When MgHg2ZnSe4 [R3m] is calculated with GAM (remark: doubtful: the gap is so narrow that the bands may be crossed or inverted), the calculated smallest valence-to-conduction band gap at the same k-point is 0.036 eV.

When Sc2SnSe [R-3m] is calculated with r2SCAN (remark: doubtful: it relaxed to a cell whose proportions differ from the given one's by over 8%; without LO-TO splitting), the highest-frequency Γ mode without LO–TO splitting is 240 cm^-1.

When RuGe [Pm-3m] is calculated with PBEsol+DMFT, the maximum long-time d-shell magnetic moment in the paramagnetic phase is 0.035 Bohr magnetons, the maximum short-time (τ = 0) d-shell moment is 1.444 Bohr magnetons and the quasiparticle mass enhancement factor m*/mb is 1.084.

We ran LDA on TaPtSi [Pnma] and found that its density of electronic states g(E) within roughly 0.4 eV on either side of the Fermi level is 0.517 states/eV per atom.

We ran HSE06 on Ti3Se [R-3c] and found that its volume is 18.3 Å3/atom.

We ran r2SCAN on ZrTaZn4 [F-43m] and found that its heat of formation is -0.21 eV/atom.

When SrCaAuP [F-43m] is calculated with N12 (remark: without LO-TO splitting), the highest-frequency Γ mode without LO–TO splitting is 166 cm^-1.

We ran r2SCAN on CdCu2SiSe4 [I-42m] and found that its calculated density is 5.409 g/cm^3, its mean nearest-neighbour distance is 2.378 Å, its a-axis length is 5.735 Å, its lattice parameter c is 10.89 Å and its average Cd-site bond length (4 nearest neighbors) is 2.664 Å.

We ran HSE06 on InAl3P2Sb2 [P-4m2] (on the lattice of InGa3P2Sb2) and found that its wavenumber of the lowest-lying optical phonon at the Brillouin zone centre (negative if imaginary) is 61.22 cm^-1.

We ran MACE-MPA-0 (machine-learned potential) on Mg2LaCu [F-43m] and found that its bulk modulus B is 45 GPa.

We ran r2SCAN-L on CsKLi2Te2 [P-3m1] (remark: doubtful: the cell isn't fully relaxed) and found that its electron effective mass m* is 0.30 m₀.

When NiPtAl2 [P4/mmm] is calculated with AM05, the heat of formation is -0.80 eV/atom.

We ran optPBE-vdW on VPd [Pmma] (+1.5% uniaxial strain along [100]) (remark: without LO-TO splitting) and found that its highest-frequency Γ mode without LO–TO splitting is 227 cm^-1.

We ran M06-SX on AlBN2 [R3m] (at 1.5 GPa) and found that its calculated smallest valence-to-conduction band gap at the same k-point is 5.536 eV.

We ran r2SCAN+rVV10 on PdSiS3 [C2/m] (remark: without LO-TO splitting) and found that its highest-frequency Γ mode without LO–TO splitting is 570 cm^-1.

We ran HSE06 on cadmium monoxide (CdO) [P63/mmc] and found that its calculated smallest valence-to-conduction band gap at the same k-point is 1.365 eV. When CdO (Fm-3m) is measured, the smallest direct gap is 2.28 eV.

We ran r2SCAN on Au2CuSn [P4/mmm] and found that its volume is 17.4 Å3/atom.

When hexagonal-diamond Ge [P63/mmc] (+3% uniaxial strain along [1-100], other dimensions held) is calculated with PBEsol, the elastic strain energy is 8.153 meV atom⁻¹ and the uniaxial normal stress (compression negative) is 3.626 GPa.

When ZnCd3SeTe3 [R3m] is calculated with HSE06, the calculated smallest valence-to-conduction band gap at the same k-point is 0.980 eV and the hole conductivity effective mass (directional harmonic mean) is 0.235 m₀.

When Li2TlAsI6 [R-3] (+2% uniaxial strain along [0001]) is calculated with optB88-vdW, the elastic strain energy is 0.516 meV atom⁻¹ and the uniaxial normal stress (compression negative) is 0.219 GPa.

When MgHg2ZnTe4 [R3m] is calculated with r2SCAN, the electron effective mass m* is 0.04 m₀.

We ran PBEsol on NbMo4Pt2Rh [P-4m2] and found that its density of electronic states g(E) within roughly 0.2 eV on either side of the Fermi level is 0.891 states/eV per atom, its G_VRH is 77.08 GPa, its VRH-averaged elastic modulus E is 210.9 GPa, its single-crystal elastic constant C11 is 471.5 GPa, its single-crystal elastic constant C12 is 137.9 GPa and its single-crystal elastic constant C13 is 174.2 GPa.

We ran HSE06+BSE on CsLiSe [P-6m2] and found that its index of refraction at 589 nm (excitons included) is 2.322.

When CaPN [P21/m] is calculated with PBEsol, the bulk modulus B is 77 GPa.